First-principles data

Crystal & Symmetry & Theory & Result \\
\hline
ScPd5Al2 & I4/mmm & r2SCAN & resistivity × MFP, worst axis 33.3 ×10⁻¹⁶ Ω m² \\
La6SbO12 & R-3 & r2SCAN & resistivity × MFP, worst axis 127 ×10⁻¹⁶ Ω m²; degree of spin polarization of the current -99 % \\
Mg11In9Ga4 & Cmmm & r2SCAN & resistivity × MFP, worst axis 16.7 ×10⁻¹⁶ Ω m² \\
Nb12RuSn3 & Pmmm & r2SCAN & resistivity × MFP, worst axis 25.6 ×10⁻¹⁶ Ω m² \\
CrGe2 & Pnma & r2SCAN & resistivity × MFP, worst axis 78.1 ×10⁻¹⁶ Ω m² \\
Lu2Co2Pb & Cmmm & r2SCAN & resistivity × MFP, worst axis 80.7 ×10⁻¹⁶ Ω m² \\
Ba3Ga2 & C2/c & r2SCAN & resistivity × MFP, worst axis 73.6 ×10⁻¹⁶ Ω m² \\
Sr2Pt4InSn3 & P-4m2 & r2SCAN & resistivity × MFP, worst axis 33.2 ×10⁻¹⁶ Ω m² \\